DFT results

We ran transition-state theory on rev-vdW-DF2//r2SCAN+rVV10 on the reaction [C6H4N3]* + Ru(EtCp)2 → EtCp* + [C6H4N3]Ru(EtCp) (Ru(EtCp)2 = bis(ethylcyclopentadienyl)ruthenium) at a full inhibitor layer of benzotriazole (bound by benzotriazole + OH* → C6H4N3* + H2O; 2.1 per nm²) on amorphous SiO2 surface bearing 4.1 OH groups per nm² (1.45 nm² supercell, gas pressure 10 Pa) (remark: not checked against measurements; a higher saddle may lie on the way; from a constrained structure, not a true saddle; one patch of a glass that a learned potential made; the slab has a lower form; with estimated vibrations) and found that its base-10 logarithm of the per-site net rate in s⁻¹ at 150 °C, assuming no competing reactions is -45.3, its base-10 logarithm of the per-site net rate in s⁻¹ at 250 °C, assuming no competing reactions is -37.3 and its base-10 logarithm of the per-site net rate in s⁻¹ at 350 °C, assuming no competing reactions is -31.8.

We ran transition-state theory on r2SCAN+rVV10 on the reaction N-H* + MoO2Cl2 → N-MoO2Cl* + HCl at a full inhibitor layer of benzoic acid (bound by PhCOOH + NH2* → C7H5O2* + NH3; 4.3 per nm²), less one molecule per cell, on NH2/NH-terminated amorphous Si3N4 (4.3 NH2/nm², 4.3 NH/nm²) (1.16 nm² supercell, gas pressure 10 Pa) (remark: not checked against measurements; an unconfirmed saddle; its edge-sharing tetrahedra may be unusually reactive; one patch of a glass that a learned potential made; the slab has a lower form; with estimated vibrations) and found that its base-10 logarithm of the per-site net rate in s⁻¹ at 250 °C, assuming no competing reactions is -5.3, its base-10 logarithm of the per-site net rate in s⁻¹ at 400 °C, assuming no competing reactions is -4.3 and its base-10 logarithm of the per-site net rate in s⁻¹ at 550 °C, assuming no competing reactions is -3.6.